Computed values

| Crystal | Space group | experiment | Method | Remark | Formation energy [eV per atom] |
|---|---|---|---|---|---|
| rhombohedral TiNb3Ru8Al4 | R-3m, #166 | - | PET-OMat-S (machine-learned potential) | - | -0.7 |
| Na2Ca2SbAs | Pmm2 | - | MACE-MPA-0 (machine-learned potential) | doubtful: it relaxed to a cell whose proportions differ from the given one's by over 8% | -0.6 |
| tetragonal Au2ZnSnS4 | I-42m, #121 | - | r2SCAN meta-GGA | - | -0.3 |
| SiMo4Ge7 | Pm | - | DFT (PBE) | - | -0.2 |
| tetragonal ZrSi5N8 | I-4, #82 | - | DFT (PBE) | - | -0.9 |
| tetragonal ordered MnSe0.25Te0.75 | P4mm, #99 | - | PBE+D3(BJ) | not the ground state | -0.1 |
| trigonal ordered AlSe0.25S0.75 | P3m1, #156 | - | PET-OMat-S+D3(BJ) (machine-learned potential) | - | -0.8 |
| rhombohedral ordered Ta0.4Nb0.6P | R-3m, #166 | - | r²SCAN+D3(BJ)-ATM | doubtful: it includes the strain energy of another functional's geometry | -0.7 |
| rhombohedral PbSiPAs | R3m, #160 | - | DFT-LDA | - | 0.1 |
| monoclinic Ti2Nb2MoN5 | Cm, #8 | - | DFT (PBEsol) | - | -1.4 |
| monoclinic ordered PbS0.5Se0.25Te0.25 | Pm, #6 | - | DFT-LDA | doubtful: it includes the strain energy of another functional's geometry | -0.5 |
| tetragonal MgSnO2 | P4mm, #99 | - | rev-vdW-DF2 | - | -1.9 |
| MnCoNi4Al4 | P4mm | - | DFT (PBEsol) | doubtful: it includes the strain energy of another functional's geometry | -0.5 |
| orthorhombic HfZr2MoO8 | Pmm2, #25 | - | DFT (PBEsol) | - | -3.1 |
| TaSeS | P-6m2 | - | DFT (PBE) | doubtful: it includes the strain energy of another functional's geometry | -0.9 |
| K4SbNbO6 | P3 | - | DFT-LDA | doubtful: it includes the strain energy of another functional's geometry | -2.1 |
| rhombohedral Sb2RuFeO6 | R3, #146 | - | DFT (PBEsol) | - | -1.1 |
| orthorhombic WAl2B2 | Imm2, #44 | - | DFT (PBEsol) | - | 0.1 |
| rhombohedral ordered Sn0.25Si1.25Ge0.5C | R3, #146 | - | r2SCAN meta-GGA | - | 0.2 |
| monoclinic HfPtS4 | P2/m, #10 | - | r²SCAN+D3(BJ) | - | -1.1 |
| trigonal Sn2GeSe3 | P-3m1, #164 | - | PET-MAD-S 1.6 (machine-learned potential) | - | -0.3 |
| tetragonal Be12Mn | I4/mmm, #139 | - | DFT (PBE) | - | -0.1 |
| tetragonal WO3 | P4/ncc, #130 | WO3 (P21/c): formation enthalpy -199 kcal/mol | DFT (PBE) | - | -2.2 |
| rhombohedral ordered In0.4Ga0.2Al0.4P | R3m, #160 | - | DFT (PBE) | doubtful: it includes the strain energy of another functional's geometry | -0.4 |
| cubic MnNiS2 | Fd-3m, #227 | - | vdW-DF-cx | doubtful: it includes the strain energy of another functional's geometry | -0.4 |
| monoclinic ordered Ge0.5Si0.5O2 | P2_1, #4 | - | DFT (PBE) | - | -2.2 |
| Pd2MgNiO4 | C2/m | - | DFT (PBE) | - | -1.1 |
| spinel CdAl2S4 | - | - | r2SCAN meta-GGA | doubtful: it includes the strain energy of another functional's geometry | -1.2 |
| orthorhombic WHfO4 | Cmmm, #65 | - | DFT (PBE) | - | -2.5 |
| trigonal TiSn3S7Se | P3m1, #156 | - | PBE+D3(BJ) | - | -0.7 |
| monoclinic ordered Mg0.75Zn0.25O | C2/m, #12 | - | vdW-DF-C09 | doubtful: it includes the strain energy of another functional's geometry | -2.8 |
| Gd2O3 | P-4m2 | Gd2O3 (Ia-3): formation enthalpy -3.764 eV/atom (298 K) | r2SCAN meta-GGA | doubtful: it includes the strain energy of another functional's geometry | -3.5 |